Calculated properties

## monoclinic HfO2, Lu substituting for Hf next to Ti substituting for Hf, charge +2, spin 3/2, about C1 symmetry, nucleus: O with 2 Hf at 2.12 to 2.23 Å and 1 Lu at 2.29 Å, 5.08 Å from the atom with the most spin
r2SCAN on HSE06 geometries results
remark: in a test radical the isotropic part was over 25% off the all-electron value
¹⁷O hyperfine coupling (Axx + Ayy + Azz)/3: -26.5 MHz
electron–nuclear dipolar coupling constant T for ¹⁷O (A∥ = A_iso + 2T): -32.8 MHz

## clean Ta(110) single-crystal surface, ordered monolayer of the alkyne C10H18 (R-C≡CH → RCC* + ½ H2, R = octyl), 4.35 molecules per nm², 1 per cell
r2SCAN+rVV10 on rev-vdW-DF2 geometries results
remark: this kind of calculation missed its lab check; such changes were mostly too negative
Φ_coated − Φ_uncoated: -1.12 eV

## hydrolysis of the Ge–Si bond in the SiGe cluster model Ge(SiH3)(OH)2-SiH3 by H2O in aqueous solution, no further explicit waters, etchant at 1 mol/L, direct path with no adduct
ωB97M-V/SMD//B3LYP-D4 results
remark: this method missed its lab check; ωB97M-V's barriers for Ge and SiGe are far above those from measured etch rates
gas-phase electronic term ΔE‡_gas of the Gibbs energy of activation at 25 °C: 160.0 kJ mol⁻¹
continuum solvation correction ΔΔG_solv to the free-energy barrier at 25 °C: -9.1 kJ mol⁻¹
ΔZPVE term in ΔG‡ (25 °C): 4.0 kJ mol⁻¹
thermal enthalpy correction to ΔG‡ (excluding ZPE) at 25 °C: -2.8 kJ mol⁻¹
−TΔS‡ at 25 °C: 28.2 kJ mol⁻¹

## BN (F-43m), S on N's site next to a vacancy of B, charge +1, spin 1/2, about Cs symmetry, nucleus: B with 3 N at 1.53 to 1.55 Å and 1 S at 1.89 Å, 3.08 Å from the atom with the most spin
hybrid DFT (HSE06) results
remark: may be spin-contaminated; in a test radical the isotropic part was over 25% off the all-electron value
isotropic ¹¹B hyperfine coupling constant: -21.8 MHz
axial part b of the boron-11 hyperfine tensor (where A∥ = a + 2b): -4.85 MHz

## a-ZrO2/a-Al2O3 stack, Zr atom (bonded to 6 O at 2.00 to 2.64 Å and 1 Al at 2.89 Å; 1.8 Å from the defect's centre; 0.3 Å into the amorphous ZrO2 from the interface) at an O vacancy (charge 0; 0.5 Å into the amorphous Al2O3 from the interface) in a stack
HSE06 ΔSCF results
remark: atoms' shifts narrowly missed their lab check; one small model of the interface
Zr 3d chemical shift relative to the same atom in the absence of the defect: -0.89 eV

## amorphous Ga-Zn oxide (Ga:Zn = 5:1), O atom (neighbours Ga at 1.82 Å (which has 4 O), Ga at 1.86 Å (3 O), Zn at 1.95 Å (3 O); 2.93 Å from the defect) at an O vacancy (charge 0; the missing O was bonded to 3 Ga; nearest metals Ga at 1.4 Å, Ga at 1.6 Å, Ga at 2.6 Å, Ga at 3.3 Å and Ga at 3.3 Å), 1 eV broadening, energy scale calibrated to ZnO's measured peak
r2SCAN with a full core hole results
remark: not checked against measurements; a learned potential made the glass; includes a lasting rearrangement of the glass
maximum cross-section σ_max of the 1st of 3 O K-edge absorption peaks: 1.01 Mb
σ_abs at O K-edge peak 2 of 3: 1.05 Mb
oxygen K-edge X-ray absorption cross section at peak 3 of 3: 0.58 Mb

## proton-transfer transition state of the gas-phase ligand exchange Co(CH2CHCH2)(CO)3 + (CH3)3CNH2 → Co((CH3)3CNH)(CO)3 + CH3CHCH2, singlet path
ωB97X-D3(BJ) results
forming H–C bond length: 1.33 Å
Mayer bond order of the developing hydrogen–carbon bond: 0.62

## the reaction H2* → 2 H* on Ru(10-15) precovered with 1.8 dmpd per nm², 1.69 nm² cell, dmpd: 2,4-dimethylpentadienyl
RPBE//rev-vdW-DF2 results
remark: any barrier to entering the layer is left out
ETS relative to the gas-phase reactant: -0.31 eV

## amorphous In-Ga oxide (In:Ga = 1:5), O atom (bonded to 2 In and 2 Ga; 3.31 Å from the defect) at an O vacancy (charge 0; the missing O was bonded to 1 In and 2 Ga; nearest metals Ga at 1.5 Å, In at 1.8 Å, Ga at 2.3 Å, Ga at 3.2 Å and Ga at 3.4 Å)
HSE06 on r2SCAN geometries results
remark: such values missed their lab check; a learned potential made the glass
NQCC C_Q for ¹⁷O: 2.35 MHz

## baddeleyite (ZrO2), Cl substituting for O next to Ta substituting for Zr, charge +1, spin 1/2, on the O site with 3 Zr at a mean 2.09 Å, about C1 symmetry, nucleus: Ta with 6 O at 2.03 to 2.20 Å and 1 Cl at 2.37 Å, part of the defect and with the most spin
DD-PBE0 on HSE06 geometries results
integrated spin magnetization in the atom's Voronoi volume: 0.621 electrons

## Ti2CN (I41/amd), vacancy-assisted diffusion of substitutional Zr on Ti sites, an ordered alloy
DFT (r2SCAN) results
remark: this method missed its lab check; diffusion in real samples may be far faster
activation energy for diffusion including the vacancy formation energy relative to bulk titanium: 10.17 eV

## ferroelectric LiNbO3 (R3c), Re substituting for Nb, with the pure elements as reservoirs
rev-vdW-DF2 with HSE06 band edges results
remark: not checked against measurements
formation energy ΔEf with the Fermi level at the center of the bandgap: 3.42 eV
stable charge state q at midgap EF: 2 e

## the gas-phase dissociation CoCp(PMe3)⁺ → CoCp⁺ + PMe3
ωB97M-V//ωB97X-D3(BJ) results
remark: not checked against measurements
0 K dissociation energy: 2.80 eV

## SiH2Cl2 adsorbed on Si-terminated TaSi2(10-12) precovered with 7.9 Br per nm², 1.53 nm² cell
optB88-vdW//rev-vdW-DF2 results
remark: the same calculation in rev-vdW-DF2 missed its lab check on clean surfaces; the surface itself rearranges; an adsorbed state may be short-lived; it may split as it lands; the layer has a lower arrangement that the search missed; may include a further rebuilding of the surface; it binds differently on the clean surface
coverage-induced change in adsorption energy from the clean surface (positive if weaker): 0.30 eV

## amorphous In-Ga-Zn-O (In:Ga:Zn = 2:1:3), O atom (bonded to 1 In and 3 Zn; 3.34 Å from the defect) at an O vacancy (charge 0; the missing O was bonded to 2 In, 1 Ga and 1 Zn; nearest metals In at 1.7 Å, Zn at 1.9 Å, Ga at 2.1 Å, In at 2.7 Å and Zn at 3.7 Å)
DFT (r2SCAN) results
remark: such values missed their lab check; a learned potential made the glass
NQCC C_Q for ¹⁷O: 1.59 MHz
electric field gradient asymmetry parameter: 0.68

## indium zinc oxide (amorphous, 1 In per 1 Zn), O atom (bonded to 2 In and 2 Zn; 3.53 Å from the defect) at an O vacancy holding one H (charge +1; as H on metal; the missing O was bonded to 1 In and 3 Zn; nearest metals In at 1.8 Å, Zn at 2.1 Å, Zn at 2.3 Å, Zn at 3.1 Å and Zn at 3.3 Å)
LAK on r2SCAN geometries results
remark: such values missed their lab check; a learned potential made the glass; includes a lasting rearrangement of the glass
NQCC C_Q for ¹⁷O: -3.46 MHz

## N2O adsorbed on Rh(111) precovered with 1.9 (MeCp) per nm², 1.57 nm² cell
rev-vdW-DF2 results
q_ads (Bader): -0.78 e
ΔΦ (after minus before adsorption): 0.30 eV
top harmonic vibrational frequency of the adsorbed species: 1502 cm^-1

## ligand-exchange pathway from NbF5 + Ga(CH3)3 to Nb(CH3)F4 + Ga(CH3)2F in the gas phase
PW6B95-D3(BJ)//ωB97X-D3(BJ) results
remark: not checked against measurements
heat of reaction ΔH at 298 K: 23.1 kJ mol⁻¹

## MoOCl3(a) → MoOCl2(a) + Cl(a) on the Si-terminated (110) face of Mo5Si3
optB88-vdW//rev-vdW-DF2 results
remark: the same calculation in rev-vdW-DF2 missed its lab check; a bond is so stretched that an adsorbate may be little more than its pieces; the barrier may be too low, as DFT didn't follow the whole path
activation energy from the adsorbed reactant: 0.17 eV

## rutile (TiO2), Au substituting for Ti, charge -3, atom: O with 2 Ti at 1.86 Å and 1 Au at 2.09 Å, 2.1 Å from the defect
HSE06 ΔSCF on r2SCAN geometries results
remark: such values missed their lab check
EB(O 1s) − EB(O 1s, perfect crystal): 0.20 eV

## gas-phase ligand exchange CoCl2 + SiH3N(CH3)2 → Co(N(CH3)2)Cl + SiH3Cl
collision-limit rate theory on ωB97M-V//ωB97X-D3(BJ) results
remark: not checked against measurements; no saddle was found, and the real rate may be far lower
log10 of an upper limit on the reaction probability per collision at 100 °C in the high-pressure limit: -5.9
log10 of an upper limit on the reaction probability per collision at 200 °C in the high-pressure limit: -4.5
log10 of an upper limit on the reaction probability per collision at 300 °C in the high-pressure limit: -3.6
log10 of an upper limit on the reaction probability per collision at 400 °C in the high-pressure limit: -3.0

## amorphous In-Ga-Zn oxide (In:Ga:Zn = 4:2:3), Ga atom (bonded to 5 O; 3.75 Å from the defect) at an O vacancy with one H 3.5 Å away (charge -1; as H on metal; the missing O was bonded to 3 In and 1 Zn; the metals nearest to the vacant site are In at 1.9 Å, In at 2.2 Å, In at 2.2 Å, In at 2.4 Å and Zn at 2.9 Å)
DFT (r2SCAN) results
remark: not checked against measurements; a learned potential made the glass; it may ionize in a larger cell; metals trap two of the electrons, and in HSE06 such forms are almost never as stable as charge +1; without the cell's charged background, about 0.2 eV higher per unit of positive charge; with the core hole its sign may differ
initial-state Ga 1s binding energy relative to the average for gallium in the defect-free film: -0.27 eV
Ga 1s binding energy shift without final-state effects, relative to the same atom in the absence of the defect: -0.07 eV

## Cu(C2H5)* → Cu(C2H4)* + H* step on the (101) face of Al/Cu-terminated θ-CuAl2
harmonic transition-state theory on rev-vdW-DF2 results
remark: this method missed its lab check on barriers
log10(k1/s⁻¹), forward step, T = 200 °C: 2.9
log10(k1/s⁻¹), forward step, T = 300 °C: 4.7
log10(k1/s⁻¹), forward step, T = 400 °C: 5.9
log10(k_rev/s⁻¹) at 300 °C, per site at unit coverages: 6.5

## A-type La2O3, Hf substituting for La next to Hf substituting for La, charge 0, on the O site with 4 La at 2.37 to 2.45 Å, atom: Hf with 6 O at 2.10 to 2.16 Å, part of the defect
DFT (r2SCAN) results
Hf Bader charge q (ground state): 2.58 e

## amorphous In-Ga-Zn-O (In:Ga:Zn = 2:3:1), O atom (bonded to 2 In and 1 Zn; 2.89 Å from the defect) at interstitial H (charge -1; as H on metal; nearest metals Zn at 1.6 Å, Ga at 1.7 Å, Ga at 3.2 Å, Ga at 3.5 Å and Zn at 3.6 Å)
DFT (r2SCAN) results
remark: not checked against measurements; a learned potential made the glass; usually not the lowest form at this charge; without the cell's charged background, about 0.2 eV higher per unit of positive charge; with the core hole its sign may differ
initial-state O 1s binding energy relative to the average for oxygen in the defect-free film: -0.40 eV
O 1s binding energy shift without final-state effects, relative to the same atom in the absence of the defect: 0.03 eV

## wurtzite GaN, Cd substituting for Ga next to Zn substituting for Ga, charge -1, spin 1/2, about C1 symmetry, nucleus: Ga with 4 N at 1.92 to 1.96 Å, 3.54 Å from the atom with the most spin
DD-PBE0 on HSE06 geometries results
remark: the isotropic part lacks core polarization
Fermi contact term for ⁶⁹Ga: -21.8 MHz
axial hyperfine coupling constant b of ⁶⁹Ga (with A∥ = a + 2b): 0.44 MHz

## unmodified TiN (100) surface, ordered monolayer of C6H6O (R-OH → RO* + ½ H2, R = phenyl)
BEEF-vdW on rev-vdW-DF2 geometries results
remark: not checked against measurements; a small difference, which magnifies errors
ΔE per added molecule (3.74 → 4.48 molecules/nm², ΔE < 0 favorable): -1.4 eV

## the reaction HCOOH* → COOH* + H* on Ir(111) precovered with 3.9 CO per nm², 1.03 nm² cell
harmonic transition-state theory on RPBE//rev-vdW-DF2 results
remark: the reactant is unbound in this method, so this means little
log10(k1/s⁻¹), forward step, T = 200 °C: 3.8
log10(k1/s⁻¹), forward step, T = 300 °C: 5.4
log10(k1/s⁻¹), forward step, T = 400 °C: 6.5

## Si2CN4 (Aea2), Sc substituting for Si, with chemical potentials relative to the elements of -4.75 eV for Sc and -2.98 eV for Si
r2SCAN with HSE06 band edges results
remark: the host itself is unstable; the chemical potentials are unsure; not converged with the cell's size; not checked against measurements
formation energy E_f of the defect with charge -1 for a Fermi level at the top of the valence band: 4.24 eV
formation energy ΔEf with the Fermi level at the center of the bandgap: 1.35 eV

## interstitial H near the interface of nitrided SiO2 on Si(110), 5.1 Å into the amorphous SiO2 from interface 2, bonded to 1 O at charge +1, bonded to 1 Si at charge -1
TASK results
remark: one site in one model; shallow levels aren't counted; its depth differs with its charge
stable charge state q for EF = EV (Si): 1 e
equilibrium defect charge for the Fermi level at EC of Si: -1 e

## wurtzite ZnO (P63mc), Na on Zn's site next to a vacancy of O, charge 0, spin 1/2, about Cs symmetry, nucleus: O with 4 Zn at 1.93 to 2.01 Å, 4.6 Å from the atom with the most spin
hybrid DFT (HSE06) results
remark: this charge is never the stable one
¹⁷O hyperfine coupling (Axx + Ayy + Azz)/3: -14.7 MHz
electron–nuclear dipolar coupling constant T for ¹⁷O (A∥ = A_iso + 2T): -3.45 MHz
e²qQ/h for ¹⁷O: -1.00 MHz
asymmetry parameter η: 0.02
integrated spin magnetization in the atom's Voronoi volume: 0.021 electrons
s-orbital spin population in the atom's PAW sphere: 0.002 electrons

## Cu substituting for Sc at the coincidence interface of Al3Sc(111) with Si-terminated 3C-SiC(111), one solute atom per 1.16 nm², matched at 4:13 surface cells, rotated by 13.9°, SiC strained by 4.1% and 4.1%
DFT (r2SCAN) results
remark: this method missed its lab check; an idealized interface, with no sites tried inside the SiC; the conductor would break within itself first; includes a transfer of charge that parted faces wouldn't have
Rice-Wang embrittlement energy per solute atom, signed negative for embrittlers and positive for cohesion enhancers, solute ending up on the SiC fracture surface: 1.95 eV
change in ideal work of separation per unit area on solute segregation, solute remaining on the SiC surface: 0.27 J/m^2